the NbB₂/BeTe (001) interface was studied in r²SCAN with HSE06 band edges (remark: this method failed a lab check: a barrier's change between two contacts on one III–V crystal; this method failed a lab check: a barrier's change between two nitrides or other such compounds on Si or Ge), where its electron barrier equals 1.82 eV and its hole barrier equals 0.587 eV. LuPO₄ (110) (I4₁/amd) with a Ta (110) (Im3̄m) overlayer was studied in r²SCAN+rVV10 (remark: this method failed a lab check: work of separation), where its work of separation equals 1.49 J/m².